compound & system & functional & remark & isotropic ²⁹Si hyperfine coupling a [MHz] & axial ²⁹Si hyperfine coupling b (A∥ = a + 2b) [MHz] \\
\hline
silicon-I & substitutional Zn paired with O in an interstitial position, charge -1, spin 1/2, about Cs symmetry, nucleus: Si with 1 O at 1.63 Å, 2 Si at 2.32 Å and 1 Zn at 2.48 Å, with the most spin & DD-PBE0 on HSE06 geometries & the isotropic part lacks core polarization & -219 & -31.9 \\
beta-silicon nitride & Fe substitutional on Si, charge 0, spin 2, about Cs symmetry, nucleus: Si with 4 N at 1.71 to 1.74 Å, 3.08 Å from the atom with the most spin, mean of 6 alike & HSE06 & the ground state is unsure; the isotropic part lacks core polarization & -3.60 & -0.66 \\
4H-silicon carbide & C self-interstitial paired with O in an interstitial position, 4H polytype, charge -1, spin 1/2, about Cs symmetry, nucleus: Si with 4 C at 1.76 to 1.89 Å, 1.76 Å from the atom with the most spin & DD-PBE0 on HSE06 geometries & the isotropic part lacks core polarization & 27.4 & 0.63 \\
alpha-quartz silica & Si self-interstitial, charge +1, spin 1/2, about C1 symmetry, nucleus: Si with 3 O at 1.59 to 1.62 Å and 1 Si at 2.30 Å, 2.3 Å from the atom with the most spin & r²SCAN on HSE06 geometries & the state is in doubt; the isotropic part lacks core polarization & -270 & -16.3 \\